Simulation summary

r2SCAN+rVV10 predicts that a surface C atom (bonded to 3 H, and to N of the adsorbate; 2.1 Å above the adsorbate-free surface's top heavy atom) beside reacted SiMe3(NMe2) (split into C3H9Si (on O) and C3H9N (with CH3 from the slab, with no bond to the surface)) on α-cristobalite SiO2(101) surface with 4.9 OCH3 groups per nm² (adsorbed at an areal density of 0.61/nm²) (remark: other products may be lower) has a length of the shortest carbon–hydrogen bond of 1.09 Å, a maximum bond distance r_max(C–H) of 1.11 Å and a C(surface)-N(adsorbate) bond distance of 1.45 Å. RPBE ΔSCF on r2SCAN+rVV10 geometries gives a C atom (in C5H5Mg; bonded to H, 2 C and Mg; one of 5 alike) of the adsorbed product of the step N-H* + MgCp2 → N-Mg(C5H5)* + CpH on TiN(111) with a complete NH monolayer at the would-be N positions (adsorbed at an areal density of 1.08/nm²) (remark: its lab check passed, but had no case like this; an idealized termination; the product may have lower forms; the hole is probably overscreened in this small cell) a C 1s binding energy (referenced to the Fermi level, calibrated to one measured line) of 285.04 eV. r2SCAN on HSE06 geometries gives a zinc–vacancy defect pair (Zn_Ga–V_As) in gallium arsenide (GaAs) (charge -1, spin 1/2, about Cs symmetry, nucleus: Ga with 3 As at 2.49 Å, with the most spin) (remark: this charge is never the stable one) a Voronoi spin population of the atom of 0.392 electrons. RPBE//rev-vdW-DF2 predicts that the dissociation of adsorbed N2O into adsorbed NO and N on CH2CHCHCH2-precovered Mo(110) (1.8 CH2CHCHCH2 per nm²) (A = 1.12 nm²) (remark: the layer rearranges into a higher form than its reference, and a lower one may exist; an adsorbed state may be short-lived; it may split as it lands; the layer has a lower arrangement that the search missed) has an activation barrier relative to the adsorbed reactant of 0.41 eV.